DFT results

* GaAl<sub>2</sub>P<sub>3</sub> (gallium aluminum phosphide) (P31m, trigonal), (10-10) face, t<sub>film</sub> = 11.6 Å: PBEsol IP 5.67 eV
* IrSiTe(0 1 0) (P2<sub>1</sub>/c, monoclinic), t<sub>film</sub> = 9.4 Å: HSEsol IP 5.20 eV